Simulation summary

Formula, Space group, System, Theory, Remark, Result
ZrSiN2O, Cc, on the lattice of GeSiN2O, r²SCAN, -, directionally averaged hole effective mass (harmonic mean) 1.119 m_e
GaPO4, I-4, -, rSCAN, doubtful, directionally averaged hole effective mass (harmonic mean) 4.615 m_e
α-BaSnP2O8, -, [010] axis strained uniaxially by -4.5%, r²SCAN, doubtful, directionally averaged hole effective mass (harmonic mean) 1.946 m_e
CdInGaTe4, P222, -, DFT-LDA, -, directionally averaged hole effective mass (harmonic mean) 0.203 m_e
Al1 La2 Lu1 O6, C2/m, [010] axis strained uniaxially by -2.4%, optB88-vdW, -, directionally averaged hole effective mass (harmonic mean) 1.313 m_e
TlI, -, "sheet, +2% biaxial strain in its plane", r²SCAN, -, directionally averaged hole effective mass (harmonic mean) 0.411 m_e
Ba2CaTi3O9, P-3m1, on the lattice of Ba2SrTi3O9, r²SCAN, doubtful, directionally averaged hole effective mass (harmonic mean) 1.194 m_e
Cs1 I3 Ni1, P6_3/mmc, -, GGA-PBE, -, directionally averaged hole effective mass (harmonic mean) 2.680 m_e; highest spin magnetic moment among all atomic sites 1.241 μ_B
Ba1 O9 Sr2 Ti3, Cmmm, -, WC, doubtful, directionally averaged hole effective mass (harmonic mean) 1.106 m_e
vacancy-ordered double perovskite Cs2TeCl6, -, "-2.4% strain along the [110] axis, no transverse cell relaxation", GGA-PBE, doubtful, directionally averaged hole effective mass (harmonic mean) 2.479 m_e
InGaAl4N6, P3m1, at 10 GPa, revPBE+D3(BJ), -, directionally averaged hole effective mass (harmonic mean) 0.806 m_e
hexagonal BN, -, [11-20] axis strained uniaxially by +0.8%, non-SCC DFTB+LJ (tight binding), doubtful, directionally averaged hole effective mass (harmonic mean) 0.963 m_e
In1 O3 Sc1, R32, +2.25% shear deformation between [1-100] and [0001], DFT-LDA, doubtful, directionally averaged hole effective mass (harmonic mean) 1.348 m_e
Al1 Bi1 O3, R3m, +0.5% isotropic strain within the (0001) plane, DFT-LDA, -, directionally averaged hole effective mass (harmonic mean) 1.387 m_e; energy difference ΔE with respect to the unstrained lattice 0.735 meV per atom; mean in-plane normal stress in the tension-positive convention 2.167 GPa
CdMg3O4, P3m1, +3.6% shear strain between [0001] and [11-20], PBEsol+D3, -, directionally averaged hole effective mass (harmonic mean) 1.134 m_e
Au1 O7 Sb1 V2, C2, -1.5% isotropic strain within the (001) plane, GGA-PBEsol, doubtful, directionally averaged hole effective mass (harmonic mean) 1.680 m_e